Calculated properties

crystal, space group, system, functional, remark, surface energy per unit area [J m⁻²]
cubic Mg₃ZnS₄, "P4̄3m, no. 215", (110)-oriented surface, r²SCAN+rVV10, -, 0.74
ZrMn6Ge6, P6/mmm, (0001) surface, RPBE, -, 1.34
boron subarsenide (B₆As), -, (022̄1)-oriented surface, DFT-r2SCAN, may be polar, 2.73
monoclinic CuPdTe₄, "P2/m, no. 10", (111)-oriented surface, r²SCAN+rVV10, -, 0.47
orthorhombic CdSiN₂, "Pna2₁, no. 33", (010)-oriented surface, DFT-r2SCAN, -, 1.91
tetragonal Sr₂RuNbO₆, "I4/m, no. 87", (103)-oriented surface, DFT-r2SCAN, -, 1.44
MgZn15Si8O40, P1, (021) surface, DFT-r2SCAN, -, 0.72
tetragonal In₄BiTe₂, "I4₁/amd, no. 141", (110)-oriented surface, r²SCAN+rVV10, -, 0.36